Calculated properties

With TM, we obtain for KIrS2 in P-3m1 (on the lattice of KIrSe2) a calculated smallest direct gap of 1.393 eV. With LC-ωPBE, we obtain for trigonal ZrSnPtS6 in #156 a calculated smallest direct gap of 6.656 eV. With HSE, we obtain for orthorhombic Ga3AlAs2Sb2 in #25 a calculated smallest direct gap of 0.894 eV. Calculations on cubic Fr2KYI6 in #225 with RS-DDH yield a calculated smallest direct gap of 5.525 eV. Calculations on triclinic GaZn2SbSO5 in #1 with HSE yield a calculated smallest direct gap of 1.846 eV. With GW (G0W0@PBEsol), we obtain for trigonal InGaBP3 in #156 (under uniaxial strain of -2% in the [0001] direction) a calculated smallest direct gap of 0.661 eV. With rVV10, we obtain for CN2OS2 in P212121 a calculated smallest direct gap of 2.360 eV. With HSE, we obtain for orthorhombic GaBPSb in #24 a calculated smallest direct gap of 0.769 eV. Calculations on trigonal RbGeSbBr6 in #149 (under uniaxial strain of -1% in the [0001] direction) with HSE yield a calculated smallest direct gap of 3.450 eV. With HISS, we obtain for rhombohedral Pb3ZnS3Te in #160 a calculated smallest direct gap of 2.224 eV and a reciprocal of the direction-averaged inverse hole effective mass of 0.464 m_0. Calculations on monoclinic Li5NbO5 in #12 with r²SCAN yield a calculated smallest direct gap of 3.693 eV. Calculations on rhombohedral HfZrRh2As2 in #160 (in the HfZrRh2Sb2 lattice) with rMGGAC yield a calculated smallest direct gap of 0.797 eV. Calculations on Sc2InAlN4 in R-3m (+2% uniaxial strain along [0001], other dimensions held) with HSE yield a calculated smallest direct gap of 3.323 eV. Calculations on monoclinic Cd3ZnSe3Te in #8 (under uniaxial strain of -1.5% in the [100] direction) with HSE yield a calculated smallest direct gap of 1.379 eV, an energy difference ΔE with respect to the unstrained lattice of 1.032 meV per atom and a uniaxial normal stress (compression negative) of -0.755 GPa. Calculations on trigonal Zn2Al2S2Se3 in #164 with HSEsol yield a calculated smallest direct gap of 1.641 eV. Calculations on tetragonal Cu2ScGaSe4 in #121 with HSE yield a calculated smallest direct gap of 1.977 eV and a reciprocal of the direction-averaged inverse hole effective mass of 0.761 m_0.